r2SCAN gives a dilute Rh solute in MgZr6Sn (P-6m2) a Rh solution enthalpy of -0.20 eV, a Rh solution enthalpy at saturation of 1.61 eV and a misfit volume of Rh of -7.5 Å^3. r2SCAN predicts that a dilute Rh solute in RuB (ruthenium monoboride) (P-6m2) has a Rh solution enthalpy of -0.22 eV, a Rh solution enthalpy at saturation of 0.29 eV and a misfit volume of Rh of 0.3 Å^3. r2SCAN gives a dilute Rh solute in fluorite-type CoSi2 (Fm-3m) a Rh solution enthalpy of -1.45 eV, a Rh solution enthalpy at saturation of 0.27 eV and a misfit volume of Rh of 6.9 Å^3. r2SCAN predicts that a dilute Rh solute in Ta3AlC (Cmcm) has a Rh solution enthalpy of -0.37 eV, a Rh solution enthalpy at saturation of 1.94 eV and a misfit volume of Rh of 0.1 Å^3. r2SCAN gives a dilute Rh solute in Ta4CN (C2/m) a Rh solution enthalpy of 0.99 eV, a Rh solution enthalpy at saturation of 1.73 eV and a misfit volume of Rh of -0.3 Å^3. r2SCAN predicts that a dilute Rh solute in FeCo4Ga (C2/m) has a Rh solution enthalpy of -0.19 eV, a Rh solution enthalpy at saturation of 0.75 eV and a misfit volume of Rh of 4.1 Å^3. r2SCAN gives a dilute Rh solute in NbGe (P2_13) a Rh solution enthalpy of -0.55 eV, a Rh solution enthalpy at saturation of 0.55 eV and a misfit volume of Rh of -5.1 Å^3. r2SCAN predicts that a dilute Rh solute in ScZr5N4 (C2/m) has a Rh solution enthalpy of 1.57 eV, a Rh solution enthalpy at saturation of 3.16 eV and a misfit volume of Rh of -7.5 Å^3.